rhombohedral Ba2AuN (11-20) in #166 (18.0 Å thin film) was studied in PBEsol, where its CBM depth below vacuum equals 2.13 eV.

Within BEEF-vdW, monoclinic BaZnP (1 0 0) in #12 (11.4 Å thin film) is found to have a CBM depth below vacuum of 3.15 eV.

tetragonal BaInAlTe4 (1 0 1) in #125 (8.1 Å thin film) was studied in HSE06, where its CBM depth below vacuum equals 3.68 eV.

Within r²SCAN+SOC, rhombohedral InAsF6 (11-20) in #148 (11.4 Å thin film) is found to have a CBM depth below vacuum of 3.79 eV.

A two-dimensional (2D) nanosheet of monoclinic InSb5Se4Te5 in #8 (2-layer slab) was studied in r²SCAN+D3(BJ) (remark: doubtful), where its CBM depth below vacuum equals 4.34 eV.

Within PBEsol, orthorhombic K2MgH3F (1 0 0) in #71 (9.9 Å thin film) is found to have a CBM depth below vacuum of 0.93 eV.

hexagonal NaICl2 (11-20) in #194 (10.9 Å thin film) was studied in HSEsol, where its CBM depth below vacuum equals 3.95 eV.

Within PBEsol, the (10-10) surface of MgZn5Se4Te2 in P31m (6.2 Å film) is found to have a CBM depth below vacuum of 3.50 eV.

The (100) surface of K2CdSiTe4 in I-42m (12.7 Å film) was studied in r2SCAN, where its CBM depth below vacuum equals 3.84 eV.

Within r2SCAN, tetragonal FrRb2TaTe4 (0 0 1) in #121 (9.2 Å thin film) is found to have a CBM depth below vacuum of 3.21 eV.

Within r²SCAN+D3(BJ)-ATM, a sheet of CaBi2S4 is found to have a CBM depth below vacuum of 4.74 eV.

Within r2SCAN, cubic IrPTe (0 0 1) in #198 (6.0 Å thin film) is found to have a CBM depth below vacuum of 4.50 eV.

tetragonal KHBr2 (1 0 0) in #140 (3.6 Å thin film) was studied in SCAN, where its CBM depth below vacuum equals 1.61 eV.

monoclinic Ge3SiC4 (0 1 0) in #8 (16.3 Å thin film) was studied in mBEEF, where its CBM depth below vacuum equals 5.10 eV.

Within vdW-DF-cx, rhombohedral CsRbAuCl (11-20) in #160 (7.2 Å thin film) is found to have a CBM depth below vacuum of 1.35 eV.

Within r²SCAN+SOC, tetragonal GeSiC (1 1 0) in #109 (14.2 Å thin film) is found to have a CBM depth below vacuum of 5.00 eV.

A two-dimensional (2D) nanosheet of monoclinic Hf2ZrS4Te2 in #12 (1-layer) was studied in rVV10, where its CBM depth below vacuum equals 5.05 eV.

orthorhombic Ba5SSe4 (1 0 0) in #71 (6.9 Å thin film) was studied in HSE06, where its CBM depth below vacuum equals 2.09 eV.

A sheet of Te2As2Se was studied in r²SCAN-L, where its CBM depth below vacuum equals 4.10 eV.

Within PBEsol+D3(BJ), tetragonal ZnAs2 (0 0 1) in #96 (19.3 Å thin film) is found to have a CBM depth below vacuum of 3.51 eV.

Within LDA, a (110)-oriented film of Rb2TeO2F4 (~10 Å thick ({10-10} of the parent hexagonal lattice)) is found to have a CBM depth below vacuum of 3.19 eV.

monoclinic SrSbS2I (0 1 0) in #11 (7.9 Å thin film) was studied in PBEsol, where its CBM depth below vacuum equals 3.13 eV.

Within vdW-DF-C09, a sheet of In2SeS is found to have a CBM depth below vacuum of 4.49 eV.

monoclinic BaAg2SnS2Se2 (1 0 0) in #5 (12.3 Å thin film) was studied in HSE06, where its CBM depth below vacuum equals 3.75 eV.

The (001) surface of K2Na2ThO4 in C2/m (14.2 Å film) was studied in r²SCAN+D3(BJ)-ATM, where its CBM depth below vacuum equals 0.74 eV.

Within r2SCAN, monoclinic InAlTe3 (0 1 0) in #9 (19.3 Å thin film) is found to have a CBM depth below vacuum of 4.17 eV.

Within HSE06, a (11-20)-oriented film of HgZnS2 (thickness: approx. 8 Å, indexing: ordered cell) is found to have a CBM depth below vacuum of 4.05 eV.

Within HSE06, a neutral V_Se center in a sheet of WMoS3Se (36-atom host supercell) (remark: doubtful) is found to have a CBM depth below vacuum of 4.53 eV.

Within SOGGA, a (110) film of Sr2V2O7 (about 12 Å thick (on the ordered crystal's own axes)) is found to have a CBM depth below vacuum of 2.69 eV.

A two-dimensional (2D) nanosheet of AuCoF6 was studied in r2SCAN, where its CBM depth below vacuum equals 7.29 eV.

Within HISS, a (001) film of LiCaAs (about 8 Å thick, with Sr for the outermost Ca) is found to have a CBM depth below vacuum of 1.43 eV.

Within LDA, a two-dimensional (2D) nanosheet of orthorhombic AgC4N3 in #46 (2-layer slab) is found to have a CBM depth below vacuum of 3.18 eV.